| formula | space group | method | lattice constant a [Å] | lattice constant b [Å] | lattice constant c [Å] | density [g/cm³] | mean distance to the nearest neighbour [Å] | β of the conventional cell [°] |
|---|---|---|---|---|---|---|---|---|
| silver bromide (AgBr₄) | C2/m, #12 | r2SCAN+D3(BJ) | 7.235 | 14.01 | 6.686 | 4.198 | 2.558 | 93.36 |